[r2SCAN+rVV10] amorphous Si3N4 film surface with NH2 and NH site densities of 4.3 and 4.3 nm⁻², respectively, reaction C4H7O2* + H* → C3H8 + CO2* at a full inhibitor layer of butanoic acid (bound by nPrCOOH + NH2* → C4H7O2* + NH3; 4.3 per nm²), lateral cell area: 1.16 nm² (remark: one patch of a glass that a learned potential made; the slab has a lower form): H–C separation at the saddle point for the bond that forms = 1.24 angstrom, transition-state distance of the cleaved C-C bond = 1.98 angstrom, N–H separation at the saddle point for the bond that breaks = 1.71 angstrom, minimum possible magnitude of the transition state's imaginary frequency = 654 cm-1, ZPVE contribution to the activation energy = -0.15 eV
[HSE06 on r2SCAN geometries] a-InGaZnO4 obtained at a quenching rate of 3 K ps⁻¹, In atom (bonded to 6 O at 2.09 to 2.55 Å), defect-free, melt-quenched sample 7 (remark: such values missed their lab check, which had only other elements; a learned potential made the glass): quadrupole coupling constant C_Q of ¹¹⁵In = 284 MHz
[r2SCAN+rVV10//rev-vdW-DF2] dissociation of adsorbed SiI into adsorbed I and adsorbed Si on the Si-terminated NbSi2(10-12) surface (remark: not checked against measurements; a pose with a barely broken bond is lower): ΔE_rxn (species adsorbed separately) = -0.26 eV
[RPBE ΔSCF on r2SCAN+rVV10 geometries] bare (001) surface of C54-TiSi2, surface Ti atom (bonded to 8 Si, and to F of the adsorbate; level with the adsorbate-free surface's top heavy atom) beside intact adsorbed CHF3, coverage 0.64 × 10¹⁴ cm⁻² (remark: its lab check passed, but had no case like this; the thin slab distorts; the surface is metastable, as it has a lower form; its calibration, in a metal, may not carry over): Ti 2p3/2 core-level binding energy (CLBE, Fermi-level reference, aligned to one measured peak) = 453.91 eV
[HSE06-D3//r2SCAN+rVV10] AlMe3 adsorbed on bare tetragonal SrTiO3(001), SrO-ended, molecular adsorbate, areal density 0.83 nm⁻² (remark: not checked against measurements; the real surface's reconstruction is left out): E_ads (vs. ½ Al2Me6) = -2.90 eV
[HSE06 on r2SCAN+rVV10 geometries] V_O at the 180° (010) domain wall in orthorhombic Pca2_1 HfO2, with the tetragonal pattern reversed and the polar layers in register, which is locally Pbca, at +1% biaxial strain across the polar axis, charge +2, defect at (0.25, 0.25, 0.25) of the non-polar parent's cell, 4-fold O site, one defect per 53 Å² of wall, wall moving with oxygen crossing the cation plane (remark: not checked against measurements): barrier to domain-wall motion in the defect-free reference, same wall area = 0.973 eV
[r2SCAN+rVV10] ClF3 on Si(100)-(2×1) bearing an OH–H pair on every dimer in the same-side (non-alternating) arrangement along the row, molecular adsorbate, areal density 0.85 nm⁻² (remark: at best metastable, as a reacted form is lower in r2SCAN+rVV10): length of the shortest adsorbate-to-surface Cl-O bond = 2.27 angstrom, length of the shortest O-H···F H-bond, measured from the surface H atom to the acceptor = 1.87 angstrom, largest Cl-F bond length change, adsorbed minus free molecule = 0.115 angstrom
[HSE] Y_Te defect in a free-standing 2H-MoTe2 monolayer (remark: such values missed their lab check): donor level (0/1+) above Ev = 0.39 eV, donor level (0/1+) below Ec = 1.18 eV, absolute (+1/0) transition level (vacuum level = 0) = -4.83 eV, acceptor level (1−/0) above Ev = 1.11 eV, acceptor level (1−/0) below Ec = 0.46 eV, absolute (0/-1) transition level (vacuum level = 0) = -4.10 eV
[r²SCAN] Al-site Ru at the [1-10] symmetric tilt Σ3 (111) grain boundary in CsCl-type RuAl, substituting on the most open Al site, one antisite atom per 0.62 nm² (remark: not checked against measurements): energy of the segregated solute minus that of the solute on a substitutional site in bulk RuAl = -0.34 eV
[ωB97M-V//ωB97X-D3(BJ)] the gas-phase dissociation MoClBr3⁺ → MoClBr2⁺ + Br (remark: not checked against measurements): dissociation energy D_0 = 2.85 eV
[RPBE ΔSCF on r2SCAN+rVV10 geometries] Ir(111)-(2×2) with 0.25 ML of O in fcc sites, O atom (in C5MoO5; bonded to C and Mo; one of 2 alike) of reacted Mo(CO)6 (split into C5MoO5 (on Ir and O) and CO (on Ir)), coverage 0.98 × 10¹⁴ cm⁻² (remark: its lab check passed, but had no case like this; other products may be lower): O 1s core-level binding energy (CLBE, Fermi-level reference, aligned to one measured peak) = 530.94 eV
[LAK on r2SCAN geometries] amorphous indium zinc oxide with an atomic In:Zn ratio of 1:1, In atom (bonded to 5 O at 2.08 to 2.14 Å), defect-free, melt-quenched sample 1 (remark: such values missed their lab check, which had only other elements; a learned potential made the glass): quadrupole coupling constant C_Q of ¹¹⁵In = 151 MHz
[RPBE//rev-vdW-DF2] the reaction Ti(N(CH3)2)3(Cp)* → Ti(cyclo[CCHCHCHCH])(N(CH3)2)3* + H* on N/Ti-terminated TiN(100) (remark: this method puts whole depositions too far uphill): ΔE_rxn (species adsorbed separately) = 0.56 eV
[r2SCAN + Boltzmann transport with a constant mean free path] SnTaS2 (space group P63/mmc), r2SCAN structure (remark: this method missed its lab check; may not be converged; the bands' parts of the mean Hall coefficient nearly cancel, so unequal scattering could change even its sign; so anisotropic that a polycrystal's value can lie far from the mean): apparent carrier density 1/(e·abs(⟨RH⟩)) at 295 K = 1.89 ×10²² cm⁻³, Hall mobility at 295 K normalized to a 1 nm mean free path = 1.36 cm²/(V s)
[RPBE on rescaled rev-vdW-DF2 geometries] Al/Ni-terminated NiAl(110) with one Al atom 2.1 Å below the surface replaced by Br (remark: the same calculation in rev-vdW-DF2 missed its lab check on pure metals): Br-for-Al substitutional energy with μ(Br) = E(HBr, gas) − ½E(H2, gas) and μ(Al) = E(solid Al) per atom = 4.68 eV, segregation energy E_seg with respect to the same type of site at a depth of 4.2 Å (negative if this site is favoured) = -0.09 eV
[B2GP-PLYP-D3(BJ)//ωB97X-D3(BJ)] the gas-phase dissociative electron attachment e⁻ + Ti(OMe)3(SMe) → Ti(OMe)3⁻ + SMe (remark: not checked against measurements): 0 K thermochemical limit for the reaction = 3.07 eV